Compound; System; Method; Remark; ΔE_rxn for the ligand-uptake step [eV]
clean NiO(100); reaction Ni(OCH3)* + CH3OH(g) → Ni(OCH3)2* + H* (on O) at a top Ni atom (originally bonded to 5 O), cell area 1.38 nm²; rev-vdW-DF2//r2SCAN+rVV10; "not checked against measurements; another spin state is close in energy"; -1.09
SrF2 (111); reaction Sr* + F* + SiH4(g) → SrH* + SiH3F(g) at a top Sr atom (originally bonded to 7 F), cell area 1.29 nm²; RPBE//r2SCAN+rVV10; not checked against measurements; 1.33
non-crystalline AlOF; reaction Al(C2H5)2* + F* + Zn(C2H5)2(g) → Al(C2H5)3* + ZnF(C2H5)(g) at a top Al atom (originally bonded to 4 F and 2 O), restructured surface, 1.39 nm² supercell; r2SCAN+rVV10; "not checked against measurements; a state may be metastable; one site of one small amorphous model"; 3.26
fluorinated wurtzite ZnO(10-10) with 11.9 F/nm²; reaction Zn* + F* + CH3COOH(g) → Zn(CH3COO)* + HF(g) at a top Zn atom (originally bonded to 4 F and 1 O), cell area 1.34 nm²; r2SCAN+rVV10; "not checked against measurements; the surface is metastable, as it has a lower form"; -0.44
bare a-HfO2; reaction Hf* + Hacac(g) → Hf(acac)* + H* (on O) at a top Hf atom (originally bonded to 5 O), cell area 1.19 nm²; RPBE//r2SCAN+rVV10; "not checked against measurements; one patch of a glass that a learned potential made"; -1.45
InF3 (01-12); reaction In(acac)2* + F* + Sn(acac)2(g) → In(acac)3* + SnF(acac)(g) at a top In atom (originally bonded to 6 F), cell area 1.17 nm²; ωB97M-V//r2SCAN+rVV10; "not checked against measurements; a state may be metastable; crowded by its periodic images"; 0.61
fluorinated beta-Ga2O3(010), 11.6 F/nm²; reaction Ga* + F* + HBr(g) → GaBr* + HF(g) at a top Ga atom (originally bonded to 3 F and 2 O), cell area 1.37 nm²; HSE06-D3(BJ)//r2SCAN+rVV10; "not checked against measurements; the surface is metastable, as it has a lower form"; -0.79
NiCl2(10-14) with one added NiCl2 unit; reaction Ni(py)* + pyridine(g) → Ni(py)2* (py = pyridine) at the added Ni atom (originally bonded to 4 Cl), cell area 1.44 nm²; HSE06-D3(BJ)//r2SCAN+rVV10; not checked against measurements; -1.07
amorphous HfF4; reaction Hf* + PMe3(g) → Hf(PMe3)* at a top Hf atom (originally bonded to 6 F), 1.39 nm² cell; ωB97M-V//r2SCAN+rVV10; "not checked against measurements; one site of one small amorphous model"; -1.54
MgCl2 (10-14); reaction Mg(hfac)* + Cl* + Hhfac(g) → Mg(hfac)2* + HCl(g) at a top Mg atom (originally bonded to 5 Cl), cell area 1.56 nm²; RPBE//r2SCAN+rVV10; not checked against measurements; 0.47
CaF2(111); reaction Ca* + F* + SiCl4(g) → CaCl* + SiFCl3(g) at a top Ca atom (originally bonded to 7 F), 1.52 nm² cell; ωB97M-V//r2SCAN+rVV10; not checked against measurements; -0.72
ZnF2 (110); reaction Zn(py)* + pyridine(g) → Zn(py)2* (py = pyridine) at a top Zn atom (originally bonded to 5 F), cell area 1.65 nm²; HSE06-D3(BJ)//r2SCAN+rVV10; "not checked against measurements; a state may be metastable"; -0.56